formula & space group & case & theory & result \\
\hline
ordered In0.8Al0.2P & Imm2 & - & BEEF-vdW & formation energy from the elements -0.3 eV atom⁻¹ \\
Ti2TaSi3 & Pmmm & - & HSE06 & formation energy from the elements -0.4 eV atom⁻¹ \\
Ti6Ga2C & P-62m & - & LDA & formation energy from the elements -0.5 eV atom⁻¹ \\
Ag2HgO4 & I41/a & - & N12 & calculated electronic band gap 0.8 eV \\
LiCa4Ga3N6 & Im-3m & - & PBEsol & mean atomic volume 16 Å³ per atom \\
SnGeSi6 & Amm2 & - & r2SCAN & formation energy from the elements 0.1 eV atom⁻¹ \\
In7N3Sb4 & R3 & at 2 GPa & r2SCAN & cell parameter a 10.76 Å; cell length c 10.04 Å; D_calc 6.590 g cm⁻³; average distance from each atom to its closest neighbor 2.396 Å; minimum first-shell distance around Sb 2.751 Å; longest Sb bond length in the first coordination shell 2.842 Å \\
Fe4Al3Ge & Im-3m & - & PBEsol & incompressibility 202 GPa \\